* AlN, Na on the Al site, charge +2, spin 1, about C3v symmetry, nucleus: Al with 4 N at 1.89 Å, 6.08 Å from the atom with the most spin: DD-PBE0 on HSE06 geometries (remark: the ground state is unsure; may be spin-contaminated; the isotropic part lacks core polarization) isotropic hyperfine parameter a for ²⁷Al -5.01 MHz, ²⁷Al anisotropic hyperfine constant b (A∥ = a + 2b) -0.13 MHz
* α-Al2O3 (R-3c), interstitial Ru, charge -1, spin 1/2, about C1 symmetry, nucleus: Al with 6 O at 1.86 to 2.05 Å, 2.88 Å from the atom with the most spin: HSE06 hybrid DFT (remark: this charge is never the stable one; the isotropic part lacks core polarization) isotropic hyperfine parameter a for ²⁷Al -10.2 MHz, ²⁷Al anisotropic hyperfine constant b (A∥ = a + 2b) 1.31 MHz